Relaxed structures from a DFT study of interstitial Li at the B core of the 90° Shockley partial in BAs (F-43m)

They can include metastable forms and reference structures, such as a clean host or a free molecule. Learned potentials proposed many of the starting structures, and made any amorphous part.

The defect in the dipole's cell (As288B288Li, net moment 1 μB), relaxed in r2SCAN:
577
Lattice="16.5858 -16.6472 0.0114 18.557 16.6472 -0.0169 0 0 13.5337" pbc="T T T"
As 17.329 -14.205 0.024
B 19.24 -13.495 0.024
As 13.287 -11.447 0.017
As 19.153 -11.424 0.017
B 15.238 -10.741 0.019
B 21.069 -10.703 0.012
As 9.278 -8.691 0.017
As 15.204 -8.659 0.015
As 21.04 -8.65 0.009
B 17.161 -7.967 0.014
As 17.181 -5.891 0.014
As 22.985 -5.919 0.004
B 24.928 -5.266 0.021
B 7.251 -5.182 0.011
B 13.262 -5.187 0.01
B 19.142 -5.201 0.011
As 24.958 -3.221 0.025
As 7.158 -3.091 0.004
As 13.357 -3.1 0.012
As 19.226 -3.128 0.013
B 3.212 -2.429 0.025
B 15.368 -2.411 0.012
B 21.192 -2.443 0.006
As 15.587 -0.337 0.025
B 0.991 0.354 0.035
B 17.566 0.354 0.008
As 17.796 2.426 0.011
As 29.997 2.368 0.015
As 6.488 2.493 0.007
As 12.071 2.596 0.022
B 25.815 2.994 0.023
B 19.784 3.118 0.009
B 31.937 3.123 0.01
B 14.013 3.187 0.009
As 25.843 5.117 0.01
As 14.08 5.237 0.008
As 19.889 5.193 0.008
B 27.837 5.832 0.003
B 16.024 5.908 0.006
B 21.872 5.873 0.01
As 10.25 7.983 -0.008
As 16.053 7.968 0.005
As 21.903 7.958 0.007
B 12.19 8.642 0.011
B 23.873 8.647 0.01
B 17.994 8.662 0.003
As 12.182 10.681 0.025
As 17.975 10.732 0.001
As 23.852 10.743 0.003
B 14.103 11.38 -0.006
B 19.913 11.432 0.001
As 19.835 13.508 0.002
B 15.941 14.181 -0.006
B 26.893 -2.592 0.085
Li 11.05 -1.364 0.061
As 2.989 -0.338 0.067
B 6.722 0.399 0.082
As 27.122 -0.592 0.323
B 11.643 0.639 0.313
B 9.953 0.579 0.988
As 9.331 2.55 1.523
As 10.265 -3.073 1.643
As 29.46 -0.538 1.56
B 7.362 5.969 1.643
As 14.41 -14.217 1.711
B 16.335 -13.502 1.714
As 16.238 -11.43 1.709
As 22.04 -11.395 1.694
B 12.255 -10.791 1.707
B 18.173 -10.731 1.708
As 12.236 -8.68 1.701
As 18.138 -8.66 1.705
As 23.932 -8.648 1.679
B 8.285 -7.979 1.71
B 14.211 -7.974 1.708
B 20.079 -7.962 1.702
B 25.874 -8.002 1.696
As 25.873 -5.974 1.704
As 8.278 -5.857 1.7
As 14.231 -5.879 1.71
As 20.095 -5.898 1.702
B 27.802 -5.314 1.746
B 10.273 -5.17 1.657
B 16.213 -5.196 1.707
B 22.043 -5.219 1.698
As 22.11 -3.152 1.699
As 4.236 -3.106 1.72
As 16.298 -3.115 1.714
B 29.697 -2.565 1.692
B 24.06 -2.493 1.711
B 6.19 -2.365 1.736
B 12.4 -2.362 1.699
B 18.285 -2.426 1.705
As 18.47 -0.351 1.707
As 24.203 -0.407 1.68
B 20.455 0.341 1.686
B 33.236 0.345 1.687
B 14.719 0.374 1.729
As 14.906 2.449 1.706
As 20.736 2.41 1.699
As 3.639 2.455 1.709
B 28.871 2.97 1.701
B 16.868 3.13 1.704
B 22.772 3.076 1.697
B 5.516 3.196 1.691
B 11.179 3.32 1.69
As 28.826 5.108 1.695
As 16.967 5.201 1.699
As 22.853 5.164 1.7
As 11.203 5.322 1.695
B 24.857 5.823 1.713
B 13.144 5.94 1.698
B 18.928 5.892 1.699
As 24.873 7.943 1.701
As 13.159 7.977 1.702
As 18.964 7.968 1.697
B 15.09 8.66 1.696
B 20.923 8.661 1.697
As 15.072 10.715 1.695
As 20.907 10.744 1.695
B 16.993 11.42 1.692
B 22.861 11.453 1.697
As 16.919 13.488 1.686
B 18.829 14.2 1.691
As 18.619 16.291 1.699
As 27.796 -3.285 1.777
As 12.757 -0.26 1.792
B 3.961 0.376 1.771
As 26.732 2.299 1.76
As 6.027 -0.267 1.874
B 26.167 0.274 1.889
As 9.848 -0.24 3.033
B 9.384 -2.301 3.313
B 30.266 0.303 3.315
B 8.349 3.278 3.251
As 8.331 5.302 3.312
As 17.333 -14.205 3.406
B 19.242 -13.491 3.408
As 13.283 -11.454 3.398
As 19.152 -11.425 3.399
B 15.237 -10.745 3.399
B 21.071 -10.72 3.393
As 9.277 -8.693 3.4
As 15.204 -8.664 3.397
As 21.038 -8.664 3.391
B 11.249 -7.967 3.39
B 17.161 -7.97 3.396
B 22.969 -7.98 3.377
As 11.257 -5.851 3.379
As 17.182 -5.894 3.396
As 22.973 -5.941 3.387
B 24.914 -5.315 3.389
B 13.25 -5.165 3.4
B 19.142 -5.203 3.394
B 7.303 -5.117 3.402
As 24.927 -3.296 3.393
As 30.638 -3.203 3.4
As 13.313 -3.067 3.421
As 19.224 -3.131 3.394
As 7.284 -2.979 3.4
B 3.194 -2.433 3.403
B 15.344 -2.405 3.409
B 21.186 -2.446 3.39
As 21.344 -0.37 3.38
As 32.29 -0.381 3.351
As 2.969 -0.341 3.418
B 23.297 0.299 3.355
B 0.995 0.356 3.394
B 17.56 0.355 3.42
As 17.798 2.427 3.399
As 23.711 2.358 3.415
As 29.972 2.375 3.374
As 12.028 2.492 3.376
As 6.468 2.558 3.395
B 13.979 3.147 3.393
B 19.789 3.118 3.392
B 31.928 3.114 3.378
As 25.841 5.118 3.429
As 14.065 5.212 3.389
As 19.893 5.196 3.39
B 27.838 5.829 3.394
B 16.014 5.893 3.39
B 21.878 5.878 3.39
B 10.249 5.975 3.379
As 10.251 7.998 3.388
As 16.047 7.958 3.387
As 21.912 7.969 3.387
B 12.194 8.642 3.397
B 17.989 8.656 3.388
B 23.888 8.668 3.39
As 12.188 10.674 3.412
As 17.971 10.727 3.384
As 23.882 10.78 3.385
B 14.102 11.388 3.392
B 19.907 11.427 3.385
As 19.826 13.502 3.381
B 15.939 14.183 3.376
B 26.826 -2.596 3.487
As 15.559 -0.332 3.451
B 11.787 0.405 3.451
B 25.813 2.998 3.466
B 6.924 0.562 3.696
As 26.521 -0.592 3.762
B 8.568 0.559 4.404
As 24.236 -0.562 4.932
As 9.189 2.524 4.928
As 29.491 -0.412 5.047
B 7.37 5.956 5.03
As 14.396 -14.221 5.091
B 16.327 -13.508 5.096
As 16.233 -11.434 5.093
As 22.038 -11.387 5.092
B 12.281 -10.756 5.089
B 18.17 -10.735 5.091
As 12.253 -8.662 5.082
As 18.134 -8.665 5.089
As 23.936 -8.65 5.065
B 8.287 -7.974 5.091
B 14.22 -7.963 5.087
B 20.074 -7.971 5.084
B 25.872 -7.983 5.087
As 25.873 -5.953 5.094
As 8.286 -5.851 5.089
As 14.238 -5.875 5.087
As 20.088 -5.911 5.085
B 27.809 -5.304 5.114
B 16.219 -5.194 5.087
B 22.032 -5.24 5.079
B 10.27 -5.132 5.071
As 27.798 -3.273 5.142
As 22.085 -3.19 5.08
As 4.219 -3.124 5.087
As 16.308 -3.118 5.091
As 10.287 -3.011 5.053
B 24.027 -2.576 5.073
B 29.663 -2.506 5.081
B 6.151 -2.369 5.088
B 18.295 -2.425 5.088
B 12.333 -2.345 5.127
As 18.496 -0.351 5.099
B 20.475 0.345 5.082
B 33.23 0.343 5.053
B 3.845 0.372 5.122
As 26.987 2.34 5.149
As 14.886 2.443 5.094
As 20.732 2.416 5.088
As 3.637 2.461 5.089
B 16.86 3.124 5.087
B 22.751 3.094 5.087
B 28.955 3.079 5.091
B 5.521 3.215 5.092
B 11.126 3.183 5.061
As 11.175 5.242 5.064
As 16.963 5.199 5.083
As 22.847 5.177 5.086
As 28.879 5.166 5.082
B 13.121 5.903 5.08
B 18.927 5.888 5.082
B 24.846 5.852 5.097
As 13.147 7.952 5.084
As 18.963 7.964 5.079
As 24.87 7.959 5.085
B 15.085 8.641 5.078
B 20.922 8.655 5.08
As 15.073 10.696 5.075
As 20.903 10.737 5.076
B 16.992 11.418 5.075
B 22.854 11.441 5.076
As 16.922 13.49 5.069
B 18.836 14.2 5.073
As 18.634 16.292 5.066
As 5.796 -0.287 5.174
As 12.498 -0.255 5.247
B 14.578 0.375 5.15
B 27.532 0.297 5.278
As 8.674 -0.267 6.408
B 9.129 -2.329 6.67
As 21.437 -0.378 6.738
B 23.487 0.301 6.716
B 30.408 0.297 6.724
As 23.756 2.369 6.749
B 8.345 3.259 6.661
As 8.322 5.286 6.717
As 17.33 -14.205 6.791
B 19.241 -13.495 6.791
As 13.287 -11.447 6.784
As 19.154 -11.423 6.784
B 15.239 -10.74 6.786
B 21.07 -10.702 6.779
As 9.281 -8.685 6.784
As 15.204 -8.657 6.782
As 21.042 -8.648 6.776
B 11.255 -7.969 6.77
B 17.162 -7.966 6.781
B 22.978 -7.962 6.761
As 11.271 -5.861 6.754
As 17.182 -5.89 6.782
As 22.989 -5.914 6.772
B 24.934 -5.257 6.785
B 7.253 -5.173 6.778
B 13.262 -5.176 6.777
B 19.145 -5.201 6.779
As 24.969 -3.206 6.795
As 30.642 -3.221 6.759
As 7.185 -3.081 6.772
As 13.344 -3.089 6.779
As 19.23 -3.128 6.78
B 3.211 -2.429 6.792
B 15.358 -2.413 6.78
B 21.202 -2.448 6.773
As 32.354 -0.376 6.752
As 2.99 -0.338 6.834
As 15.579 -0.339 6.793
B 0.992 0.354 6.802
B 6.742 0.395 6.844
B 17.565 0.352 6.779
As 17.796 2.425 6.779
As 29.997 2.369 6.781
As 6.491 2.49 6.773
As 12.064 2.559 6.79
B 25.828 3.011 6.793
B 19.786 3.117 6.778
B 31.938 3.123 6.777
B 14.001 3.182 6.777
As 25.849 5.128 6.778
As 14.077 5.232 6.775
As 19.89 5.192 6.776
B 27.841 5.839 6.77
B 16.02 5.906 6.773
B 21.873 5.873 6.778
B 10.248 5.952 6.751
As 10.25 7.983 6.759
As 16.052 7.966 6.772
As 21.904 7.959 6.774
B 12.192 8.637 6.775
B 17.993 8.661 6.77
B 23.874 8.651 6.777
As 12.184 10.673 6.788
As 17.974 10.732 6.768
As 23.856 10.748 6.771
B 14.104 11.376 6.759
B 19.912 11.432 6.769
As 19.835 13.508 6.768
B 15.942 14.18 6.758
B 26.912 -2.584 6.856
As 27.213 -0.584 7.114
B 11.603 0.576 7.061
B 9.952 0.569 7.756
As 29.481 -0.553 8.33
As 9.327 2.544 8.292
As 23.932 -8.646 8.446
B 10.278 -5.128 8.417
As 10.301 -3.01 8.354
B 12.383 -2.349 8.449
B 20.5 0.339 8.449
B 11.176 3.314 8.447
B 7.362 5.97 8.41
As 14.41 -14.217 8.478
B 16.335 -13.501 8.481
As 16.238 -11.429 8.476
As 22.04 -11.395 8.461
B 12.257 -10.787 8.474
B 18.174 -10.73 8.474
As 12.238 -8.677 8.466
As 18.139 -8.659 8.471
B 8.29 -7.969 8.476
B 14.212 -7.97 8.475
B 20.081 -7.96 8.469
B 25.873 -7.997 8.462
As 25.873 -5.968 8.472
As 14.231 -5.875 8.474
As 20.099 -5.895 8.47
As 8.288 -5.843 8.464
B 27.808 -5.326 8.505
B 16.215 -5.194 8.475
B 22.049 -5.214 8.466
As 27.809 -3.305 8.543
As 4.239 -3.105 8.485
As 16.3 -3.113 8.477
As 22.122 -3.147 8.47
B 29.705 -2.578 8.459
B 24.076 -2.485 8.483
B 6.193 -2.365 8.495
B 18.291 -2.425 8.472
As 18.495 -0.352 8.464
As 24.257 -0.403 8.468
As 12.733 -0.279 8.526
B 33.236 0.345 8.453
B 3.964 0.377 8.536
B 14.698 0.37 8.492
As 26.746 2.31 8.527
As 14.902 2.446 8.469
As 20.75 2.409 8.462
As 3.64 2.455 8.475
B 28.873 2.976 8.468
B 16.865 3.129 8.47
B 22.786 3.071 8.466
B 5.517 3.196 8.455
As 28.83 5.113 8.461
As 16.965 5.201 8.465
As 22.86 5.162 8.465
As 11.203 5.317 8.458
B 24.861 5.829 8.481
B 13.142 5.94 8.463
B 18.928 5.892 8.465
As 24.877 7.949 8.468
As 13.159 7.975 8.469
As 18.964 7.968 8.463
B 15.09 8.66 8.463
B 20.923 8.662 8.463
As 15.072 10.714 8.462
As 20.907 10.745 8.462
B 16.993 11.42 8.459
B 22.861 11.455 8.463
As 16.918 13.487 8.453
B 18.828 14.2 8.457
As 18.619 16.291 8.465
As 6.031 -0.266 8.633
B 26.227 0.282 8.653
As 9.846 -0.236 9.792
B 9.39 -2.297 10.046
B 8.348 3.279 10.014
B 22.97 -7.975 10.145
As 11.258 -5.845 10.133
As 32.291 -0.381 10.117
B 30.265 0.305 10.09
As 29.971 2.377 10.143
As 12.028 2.495 10.133
B 31.928 3.114 10.145
As 8.33 5.302 10.079
B 10.249 5.975 10.141
As 19.825 13.502 10.148
B 15.94 14.182 10.144
As 17.333 -14.204 10.172
B 19.242 -13.49 10.174
As 13.284 -11.453 10.164
As 19.153 -11.424 10.166
B 15.237 -10.745 10.166
B 21.072 -10.718 10.159
As 9.279 -8.69 10.164
As 15.205 -8.663 10.163
As 21.04 -8.661 10.158
B 11.25 -7.962 10.153
B 17.163 -7.969 10.163
As 17.184 -5.892 10.163
As 22.976 -5.934 10.156
B 24.915 -5.299 10.159
B 13.251 -5.163 10.168
B 19.145 -5.2 10.161
B 7.305 -5.115 10.164
As 24.94 -3.274 10.17
As 30.641 -3.205 10.172
As 13.314 -3.065 10.166
As 19.232 -3.128 10.161
As 7.287 -2.977 10.157
B 26.853 -2.601 10.236
B 3.193 -2.433 10.167
B 15.346 -2.404 10.174
B 21.197 -2.441 10.16
As 21.381 -0.367 10.155
As 2.97 -0.341 10.182
As 15.568 -0.331 10.199
B 23.344 0.293 10.16
B 0.995 0.356 10.16
B 11.79 0.412 10.19
B 17.573 0.355 10.176
As 17.803 2.427 10.159
As 23.722 2.356 10.187
As 6.468 2.559 10.161
B 25.816 3 10.233
B 13.979 3.149 10.156
B 19.794 3.116 10.155
As 25.844 5.119 10.195
As 14.065 5.214 10.154
As 19.895 5.195 10.154
B 27.839 5.831 10.161
B 16.014 5.894 10.155
B 21.88 5.876 10.155
As 10.251 7.999 10.153
As 16.047 7.958 10.153
As 21.913 7.969 10.152
B 12.195 8.641 10.164
B 17.989 8.656 10.154
B 23.889 8.669 10.156
As 12.188 10.673 10.18
As 17.97 10.727 10.151
As 23.883 10.781 10.15
B 14.102 11.387 10.16
B 19.907 11.427 10.151
As 26.621 -0.598 10.459
B 6.92 0.563 10.457
B 8.565 0.561 11.158
As 9.188 2.526 11.693
As 12.252 -8.663 11.846
As 23.936 -8.649 11.832
B 10.271 -5.154 11.834
B 22.032 -5.233 11.848
As 10.267 -3.042 11.779
B 6.147 -2.369 11.845
As 24.274 -0.527 11.795
As 29.491 -0.41 11.825
B 20.472 0.346 11.845
B 33.229 0.343 11.822
B 16.867 3.127 11.85
B 11.126 3.187 11.82
As 11.175 5.246 11.828
As 16.966 5.201 11.848
As 28.878 5.164 11.848
B 13.122 5.905 11.846
B 18.93 5.889 11.847
B 7.37 5.957 11.797
As 18.964 7.964 11.845
B 15.085 8.642 11.845
B 20.922 8.655 11.845
As 15.072 10.697 11.843
As 20.902 10.737 11.842
B 16.992 11.418 11.842
B 22.853 11.44 11.841
As 16.922 13.491 11.838
B 18.836 14.2 11.84
As 18.634 16.293 11.833
As 14.395 -14.221 11.858
B 16.327 -13.508 11.863
As 16.233 -11.434 11.86
As 22.037 -11.387 11.859
B 12.28 -10.757 11.856
B 18.17 -10.735 11.858
As 18.134 -8.664 11.856
B 8.286 -7.979 11.857
B 14.22 -7.965 11.854
B 20.074 -7.969 11.851
B 25.872 -7.982 11.852
As 25.871 -5.951 11.861
As 8.282 -5.857 11.852
As 14.239 -5.878 11.85
As 20.09 -5.908 11.853
B 27.808 -5.302 11.882
B 16.22 -5.194 11.854
As 27.799 -3.271 11.907
As 22.096 -3.18 11.852
As 4.215 -3.124 11.851
As 16.31 -3.118 11.854
B 24.032 -2.546 11.851
B 29.663 -2.503 11.852
B 18.297 -2.424 11.852
B 12.353 -2.346 11.877
As 5.792 -0.285 11.936
As 18.498 -0.35 11.858
B 3.841 0.373 11.888
B 14.617 0.386 11.907
As 26.984 2.332 11.913
As 20.731 2.416 11.852
As 3.635 2.462 11.856
As 14.895 2.453 11.855
B 22.749 3.094 11.853
B 28.952 3.077 11.859
B 5.52 3.215 11.857
As 22.846 5.176 11.852
B 24.845 5.849 11.863
As 13.147 7.955 11.852
As 24.869 7.956 11.851
As 12.554 -0.219 11.964
B 27.538 0.295 12.029
As 8.649 -0.257 13.167
B 9.085 -2.362 13.427
B 8.345 3.258 13.426
B 11.254 -7.977 13.536
B 22.975 -7.965 13.527
As 11.27 -5.871 13.519
As 30.639 -3.217 13.53
As 21.393 -0.369 13.524
As 32.352 -0.376 13.521
B 23.392 0.297 13.493
B 30.41 0.299 13.497
As 23.729 2.359 13.522
As 8.321 5.287 13.484
B 10.248 5.952 13.518
